Calculated properties

K2PdS2 (space group Immm)
functional: r2SCAN+D3(BJ)
low-frequency dielectric constant: 8.3

Mg2CdHgSe4 (space group I-4)
functional: DFT (PBEsol)
remark: doubtful
low-frequency dielectric constant: 10.8